O vacancy plus added H and F near the interface between amorphous Al2O3 and the amorphous InGaZnO4 beneath it, in the amorphous Al2O3, 5.1 Å away from interface 1 / DFT (r2SCAN) (remark: one site in one model; this method missed its lab check) / O–H separation at charge state +2 0.971 angstrom / harmonic-approximation O-H stretch wavenumber ν̃ at q = +2 3614 cm-1 / anharmonic O-H stretch LVM frequency, charge state +2 3403 cm-1 / harmonic O–deuterium stretch wavenumber, q = +2 2631 cm-1 / O-D stretch frequency including anharmonicity, defect charge +2 2519 cm-1
V_O + 2 H near the a-SiO2/a-InGaZnO4 interface, in the amorphous InGaZnO4, 6.3 Å away from interface 2 / DFT (r2SCAN) (remark: one site in one model; the passivant doesn't stay bonded at the defect; its depth differs with its charge; this method missed its lab check) / O–H separation at charge state +4 0.995 angstrom / harmonic-approximation O-H stretch wavenumber ν̃ at q = +4 3140 cm-1 / anharmonic O-H stretch LVM frequency, charge state +4 2765 cm-1 / harmonic O–deuterium stretch wavenumber, q = +4 2286 cm-1 / O-D stretch frequency including anharmonicity, defect charge +4 2092 cm-1